DFT results

Within PBE+U, β-Mn2V2O7 is found to have an E_f of -2.36 eV per atom.
Within DFT-r2SCAN, ordered Cs0.5Rb0.5At (I41/amd) is found to have an E_f of -1.56 eV per atom.
ArAs2 (P-3m1) was studied in r²SCAN+D4, where its E_f equals 0.00 eV per atom.
KMn4AsTe3 (Amm2) was studied in r²SCAN+rVV10, where its E_f equals -0.65 eV per atom.
Within DFT-r2SCAN, Mg7TaN2 (P-6m2) is found to have an E_f of -0.49 eV per atom.
Na3Mn2AuO6 (C2/m) was studied in r²SCAN+U+rVV10, where its E_f equals -1.63 eV per atom.
Within r²SCAN+D4, (HNO3)2(Cl2) (P21/c) is found to have an E_f of -0.41 eV per atom.
Within HSE06+D3, SnP2S6 (C2) is found to have an E_f of -0.36 eV per atom.
Within DFT-PBE, Sc3Nb2Ni15 (R-3m) is found to have an E_f of -0.40 eV per atom.
(PCl3)(BrCl) (Cm) was studied in r²SCAN+D4, where its E_f equals -0.59 eV per atom.
Within DFT-r2SCAN, rhombohedral BiFeO3 (R3c) is found to have an E_f of -1.48 eV per atom.
Within DFT-PBE, Ta4PtSi (P4/nbm) is found to have an E_f of -0.52 eV per atom.
Within DFT-r2SCAN, KLa2NbO6 (P-31m) (treated as non-magnetic) is found to have an E_f of -3.10 eV per atom.
NaLi6NbO6 (R-3m) was studied in DFT-r2SCAN, where its E_f equals -2.29 eV per atom.
ZrMnNi2Sb2 (I-42d) was studied in DFT-r2SCAN, where its E_f equals -0.59 eV per atom.
ordered BiI1.5Cl1.5 (C2) was studied in DFT (LDA), where its E_f equals -0.77 eV per atom.